We ran r²SCAN+rVV10 on a sheet of 3R-MoSe2 (R3m) (2 layers) (remark: doubtful) and found that its electron affinity is 4.1 eV. When the BaBiO₂Br(100) surface (I4mm) (film 8.1 angstroms in thickness) is calculated with PBE+D3(BJ), the electron affinity is 2.9 eV.